Calculated properties

La7RuBr12 (R-3) | r²SCAN+rVV10 | electron DOS mass mde: 10 m0 | effective density of states in the conduction band at 300 K: 8.2e+20 per cm³ | gap to the next-higher conduction band in the same spin channel: 0.00 eV | effective hole mass: 9.7 m0 | density-of-states mass md* for holes: 8.2 m0 | VB effective density of states at 300 K: 5.9e+20 per cm³
HoPtGe2 (Immm) | DFT-r2SCAN | number of 5d electrons per holmium atom in filled states: 2.2 | band center ε_5d − EF of occupied Ho states: -3.17 eV | number of 5d electrons per platinum atom in filled states: 8.9 | band center ε_5d − EF of occupied Pt states: -4.50 eV | number of 4s electrons per germanium atom in filled states: 1.4 | band center ε_4s − EF of occupied Ge states: -9.32 eV
(NH4)2CuF4·2H2O (C2/c) | r²SCAN+rVV10 | shortest H–O distance: 0.99 Å | shortest N–H distance: 1.03 Å | shortest H–F distance: 1.56 Å | shortest Cu–F distance: 1.91 Å
K2NaAg3(CN)6 (P-31m) | DFT-r2SCAN | (Vxx − Vyy)/Vzz at the Ag site: 0.03 | C-site Vzz: -6.35 ×10²¹ V/m² | (Vxx − Vyy)/Vzz at the C site: 0.00 | N-site Vzz: -8.13 ×10²¹ V/m² | (Vxx − Vyy)/Vzz at the N site: 0.01 | size of the N NMR quadrupolar coupling CQ: 4.02 MHz
La2IrCu (P21/m) | DFT-r2SCAN | colour parameter L*: 75 | CIELAB a* (+ red, − green): 0.00 | CIE 1976 b* coordinate: -1 | chroma in the CIE L*a*b* colour space: 1
C16H12N2O4S (P-1) | r²SCAN+rVV10 | convex hull distance ΔE_hull: 248 meV atom⁻¹ | E_coh: 5.21 eV/atom | crystallographic density Dx: 1.62 g/cc
Ti3NbPd2 (P4/mmm) | DFT-r2SCAN | Im ε_inter at ħω = 3 eV: 15 | Im ε_inter at ħω = 5 eV: 10
Ba3Sn2P4 (P21/c) | r²SCAN+rVV10 | elastic constant C44: 37.1 GPa | elastic constant C55: 35.3 GPa | elastic constant C66: 26.4 GPa | elastic constant C15: -12.2 GPa | elastic constant C25: 11.4 GPa | elastic constant C35: -2.0 GPa
C6H10N2Na2O10S2Zn (P21/c) | DFT-HSE06 | theoretical smallest direct gap: 6.16 eV | theoretical fundamental gap including spin–orbit effects: 6.16 eV
Y2Pd4CuGa3 (P-4m2) | DFT-r2SCAN | V/N: 17.9 Å³ per atom
CrBe12 (I4/mmm) | DFT-r2SCAN | mean Bader charge on chromium atoms: 0.47 e | mean Bader charge on beryllium atoms: 1.07 e
C9H6BrNO (P21/c) | r²SCAN+rVV10 shifted to the HSE06 gap | refractive index for 589 nm light polarised parallel to the b-axis: 1.59 | refractive index at 589 nm at 16° to the c axis: 1.89 | refractive index n at 22° from [100] (λ = 589 nm): 2.33
ReO2Br2 (I4/mmm) | r²SCAN+rVV10 | theoretical fundamental gap including spin–orbit effects: 0.00 eV
ThNp2F11 (Ibam) | r²SCAN+U | transport spin polarisation: 100 %
La2BiTe (R-3m) | r²SCAN+rVV10 | energy width ΔE of the hyperbolic window: 0.00 eV | absorptive part ε2 of the interband dielectric function averaged from 800 to 2500 nm: 0.84
Ra2AmSbO6 (R-3m) | DFT-r2SCAN | mean Bader charge on radium atoms: 1.62 e | mean Bader charge on americium atoms: 2.05 e | mean Bader charge on antimony atoms: 3.00 e | mean Bader charge on oxygen atoms: -1.38 e